{"compound": "β-silicon nitride", "space_group": "P6₃/m", "system": "germanium–phosphorus defect pair (Ge_Si–P_Si), net spin 1 μB at charge 0 and 0 μB at charge -1, in a metastable form at charge 0", "method": "HISS", "remark": "one charge is never the lowest (negative U); it has rearranged away from the named sites; such values missed their lab check", "E_opt (vertical), electron photoionization to the conduction band from charge -1 [eV]": 5.27, "vertical emission energy for radiative hole capture at charge state -1 [eV]": 1.35}
{"compound": "ordered Hf₀.₅Zr₀.₅O₂", "space_group": "Pc", "system": "lanthanum–vacancy defect pair (La_Zr–V_O), on the O site with 1 Hf + 2 Zr neighbours at a mean 2.11 Å, net spin 1 μB at charge +2 and 0 μB at charge +1", "method": "r²SCAN", "remark": "one charge would lose its carrier to a band; the host also self-traps holes; such energies were too low in their lab check", "vertical optical ionization energy, hole to the valence band, initial charge state +2 [eV]": 0.92}
{"compound": "aluminum nitride", "system": "rhenium on the aluminum site, net spin 5 μB at charge -1 and 4 μB at charge -2, in a metastable form at charge -2", "method": "r²SCAN", "remark": "such energies were too low in their lab check", "E_opt (vertical), electron photoionization to the conduction band from charge -2 [eV]": 1.23, "vertical emission energy for radiative hole capture at charge state -2 [eV]": 3.68}
{"compound": "corundum (alumina)", "system": "interstitial copper, net spin 1 μB at charge 0 and 0 μB at charge -1, in a metastable form at charge -1", "method": "HSE06", "remark": "one charge is never the lowest (negative U); such energies were too low in their lab check", "E_opt (vertical), electron photoionization to the conduction band from charge -1 [eV]": 2.40, "vertical emission energy for radiative hole capture at charge state -1 [eV]": 5.72}
{"compound": "zincblende Si₀.₅Ge₀.₅", "system": "carbon–hydrogen defect pair (C_Si–Hᵢ), an ordered alloy, net spin 1 μB at charge 0 and 0 μB at charge -1, in a metastable form at charge -1", "method": "HSE06", "remark": "the same atoms are lower as another defect; such energies were too low in their lab check", "E_opt (vertical), electron photoionization to the conduction band from charge -1 [eV]": 0.41, "vertical emission energy for radiative hole capture at charge state -1 [eV]": 0.69, "vertical optical ionization energy, hole to the valence band, initial charge state 0 [eV]": 1.06}
{"compound": "aluminum arsenide", "system": "oxygen on the arsenic site, net spin 1 μB at charge 0 and 0 μB at charge -1", "method": "HISS", "remark": "such values missed their lab check", "E_opt (vertical), electron photoionization to the conduction band from charge -1 [eV]": 1.69, "vertical emission energy for radiative hole capture at charge state -1 [eV]": 0.69}
{"compound": "rutile (titanium dioxide)", "system": "mercury on the titanium site, net spin 1 μB at charge -1 and 0 μB at charge -2", "method": "DD-r2SCAN", "remark": "one charge is never the lowest (negative U); depends on the cell's size; the host also self-traps holes; such values missed their lab check", "vertical optical ionization energy, hole to the valence band, initial charge state -1 [eV]": 1.73}
{"compound": "diamond cubic Si", "space_group": "Fd-3m", "system": "Au on Si's site next to interstitial Si, net spin 0 μB at charge +1 and 1 μB at charge 0", "method": "HSE06", "remark": "it has rearranged away from the named sites; one charge is never the lowest (negative U); such energies were too low in their lab check", "E_opt (vertical), electron photoionization to the conduction band from charge 0 [eV]": 0.30, "vertical emission energy for radiative hole capture at charge state 0 [eV]": 0.84}